Calculated properties

r2SCAN run on Na2HgGeO4 [Pc] finished: calculated density = 5.36 g/cm^3, E_hull (compound itself excluded from the hull) = 32 meV/atom, cohesive energy of the solid = 3.76 eV atom⁻¹
r2SCAN run on Sr5O4 [I4/m, tetragonal] finished: calculated density = 4.60 g/cm^3, E_hull (compound itself excluded from the hull) = 94 meV/atom, cohesive energy of the solid = 4.81 eV atom⁻¹